Simulation summary

Crystal  Method  Remark  Adsorption energy referenced to the isolated gas-phase atom (negative if bound) [eV]
single Ru adatom on Ag-substituted Cu(111) (Ag in 1/4 of the top layer)  DFT-PBEsol  the same calculation in r2SCAN+rVV10 missed its lab check on metal adatoms; the added element's arrangement is assumed  -4.130
Ni adatom on Ni(1 ML)/Ru(0001), pseudomorphic  RPBE  the same calculation in r2SCAN+rVV10 missed its lab check on metal adatoms; it's partly embedded in the top layer; the added element's arrangement is assumed  -3.093